crystal, system, functional, remark, "E_ads − E_ads(clean surface), positive if weaker [eV]"
"N adatom on SiCl-precovered, Si-terminated CoSi2(111) (5.4 SiCl per nm²)", slab area 1.12 × 10⁻¹⁴ cm² per cell, optB88-vdW//rev-vdW-DF2, the same calculation in rev-vdW-DF2 missed its lab check on clean surfaces; the surface itself rearranges, 0.36
NH2(ads) on PhEt/Mo(110) (PhEt coverage 1.7 nm⁻²), "1.75 nm² cell, PhEt: ethylbenzene", rev-vdW-DF2, this method missed its lab check on clean surfaces; the search may have missed a lower arrangement of the layer; the clean surface's cell may differ in width, 0.13
Al(CH3)2 adsorbed on Al/Ni-terminated NiAl(110) precovered with 8.5 CO per nm², 0.94 nm² cell, optB88-vdW//rev-vdW-DF2, the same calculation in rev-vdW-DF2 missed its lab check on clean surfaces; it binds differently on the clean surface, 0.12
atomic O adsorbed on Ru(0001) precovered with 1.3 chd per nm², "1.59 nm² cell, chd: 1,3-cyclohexadiene", rev-vdW-DF2, this method missed its lab check on clean surfaces; the search may have missed a lower arrangement of the layer; the clean surface's cell may differ in width, 0.01
RhCp(CO)2 adsorbed on Rh(111) precovered with 12.7 H per nm², 1.57 nm² cell, r2SCAN+rVV10//rev-vdW-DF2, the same calculation in rev-vdW-DF2 missed its lab check on clean surfaces; it may split as it lands; the slab's lower magnetic state isn't used, 0.61
"adsorbed CH2C(CH2)N on NiSi(111) (mixed Ni/Si termination, 13.0 Si/nm² preadsorbed)", slab area 1.16 × 10⁻¹⁴ cm² per cell, RPBE//rev-vdW-DF2, the same calculation in rev-vdW-DF2 missed its lab check on clean surfaces; the surface itself rearranges, 0.27
O* on EtCp-precovered Ir(111) (1.9 EtCp/nm²), slab area 1.61 × 10⁻¹⁴ cm² per cell, RPBE//rev-vdW-DF2, the same calculation in rev-vdW-DF2 missed its lab check on clean surfaces; the clean surface's cell may differ in width, 0.12
Al(C2H5)3 adsorbed on Al-terminated RuAl(100) precovered with 2.5 acac per nm², "1.61 nm² cell, acac: acetylacetonate", optB88-vdW//rev-vdW-DF2, the same calculation in rev-vdW-DF2 missed its lab check on clean surfaces; the clean surface's cell may differ in width, 0.34
"Al(C2H5)3/θ-CuAl2(001) (Al termination, C2H5 precoverage 6.2 nm⁻²)", slab area 1.46 × 10⁻¹⁴ cm² per cell, optB88-vdW//rev-vdW-DF2, the same calculation in rev-vdW-DF2 missed its lab check on clean surfaces; the surface itself rearranges; it binds differently on the clean surface, 0.46
Ni(CH2CHCH2)Cp adsorbed on Si-terminated NiSi2(111) precovered with 5.2 I per nm², slab area 1.15 × 10⁻¹⁴ cm² per cell, rev-vdW-DF2, this method missed its lab check on clean surfaces; it binds differently on the clean surface, 0.71
atomic H adsorbed on Ru/Si-terminated CsCl-type RuSi(110) precovered with 1.2 dmbd per nm², "1.7 nm² cell, dmbd: 2,3-dimethylbutadiene", optB88-vdW//rev-vdW-DF2, the same calculation in rev-vdW-DF2 missed its lab check on clean surfaces; the clean surface's cell may differ in width, -0.07